Computed values

1. KAs4O6Br (space group P6/mmm), on the lattice of KAs4O6Cl: vdW-DF3-opt2 calculated direct band gap 3.067 eV
2. tetragonal Al₅Rh (space group P4/mmm): DFT-LDA average DOS within approximately ±0.2 eV of the Fermi level 0.353 states/eV per atom
3. YZr2N3 (space group I4/mmm): r2SCAN+SOC atomic volume 12.8 Å³ per atom
4. Cu2AgZn (space group P4/mmm): vdW-DF3-opt2 atomic volume 13.4 Å³ per atom